Calculated properties

Within r2SCAN molecular dynamics, the recoil ejection of SiCl from the surface of slab of Si(100)-(2×1) with each dimer atom capped by one H and 0.8 caps per nm² subsequently exchanged for Cl (COM kick to SiCl along the outward normal, E_recoil = 9.692 eV, 3 Si-Si bonds to slab, group's Si at depth 1.94 Å from topmost atom, A_cell = 1.18 nm², T = 0 K, one run) is found to have a rise of the SiCl (at 116.77 fs) of 3.53 Å and a rise of the SiCl (at 149.77 fs) of 4.02 Å.
Within r2SCAN+rVV10, one Br atom on free-standing monolayer h-BN with a four-atom hole (one N and its three neighbours) whose 6 rim atoms are replaced by O (at the penetration transition state) is found to have a distance from the sheet's mid-plane of 0.14 Å, a Bader charge of Br of -0.06 e, a magnetic moment in the PAW sphere of Br of 0.63 μB, a shortest distance from the guest Br to the sheet's O of 2.61 Å, a shortest distance from the guest Br to the sheet's B of 2.99 Å and a largest displacement of an atom of the sheet of 0.85 Å.
a defect complex of an O vacancy and 2 N substituted for 2 adjoining O in the vicinity of the a-SiO2–a-InGaZnO4 interface (structural model 2) (3.2 angstroms inside the InGaZnO4 (amorphous) from interface 1) was studied in HISS (remark: one site in one model; a metastable level in HSE06; a nearby site is lower; a lower state of another sort isn't counted; includes a wider rearrangement of the stack; the same calculation in HSE06 missed its lab check), where its transition level above valence band of amorphous InGaZnO4 (+1/0) equals 2.14 eV.
Within r2SCAN + dilute-defect thermodynamics, palladium monosilicide [No. 62] (Si-rich by 0.2 at.%) (remark: this method missed its lab check on diffusion in compounds; a lower path may exist) is found to have an effective activation energy at 300 °C of diffusion by the Pd vacancy, formation plus migration (along c) of 2.38 eV, an effective activation energy at 300 °C of diffusion by the Pd antisite-vacancy pair, formation plus migration (along c) of 5.93 eV, an effective activation energy at 300 °C of diffusion by the Si antisite-vacancy pair, formation plus migration (along c) of 2.07 eV and an effective activation energy at 300 °C of diffusion by the divacancy, formation plus migration (along c) of 2.43 eV.